Simulation summary

r2SCAN predicts that orthorhombic BaAl2O4 (barium aluminum oxide) (Ama2) (under biaxial strain of +1% in the (001) plane) has a lattice constant a of 8.896 Å, a lattice constant b of 9.215 Å, a lattice constant c of 5.130 Å, a density of 4.032 g/cm³, a mean distance to the nearest neighbour of 1.903 Å and a shortest distance from O to its first shell of neighbours of 1.755 Å. Experimentally, unstrained BaAl2O4 (P63) has a density of 3.99 g/cm³.
r2SCAN predicts that rhombohedral Li4SrAs2 (R-3m) has a lattice constant a of 4.401 Å, a lattice constant c of 24.05 Å, a density of 3.276 g/cm³ and a mean distance to the nearest neighbour of 2.676 Å.
r2SCAN predicts that W (wolfram) has a lattice constant a of 3.168 Å, a density of 19.20 g/cm³, a mean distance to the nearest neighbour of 2.744 Å, a shortest distance from W to its first shell of neighbours of 2.744 Å and a longest distance from W to its first shell of neighbours of 2.744 Å. Measurements on W (Im-3m) find a = 3.16 Å (powder, Debye-Scherrer X-ray diffraction) and a density of 19.3 g/cm³ (bulk).
PBEsol gives monoclinic Ta2WO8 (Cm) (under biaxial strain of +0.75% in the (001) plane) a lattice constant a of 20.78 Å, a lattice constant b of 3.825 Å, a lattice constant c of 3.864 Å, a density of 7.286 g/cm³, a mean distance to the nearest neighbour of 1.903 Å and a strain normal to the (001) plane of -0.300 %.